Task: estimate the r2SCAN meta-GGA result for the Lu2WO6 (013) surface in P2/c, #13 (remark: may be polar).
Answer: E_surf 1.25 J m⁻²

Q: What does r2SCAN meta-GGA give for KNbO2 in Cm, #8?
A: The total magnetic moment per atom is 0.00 μB per atom.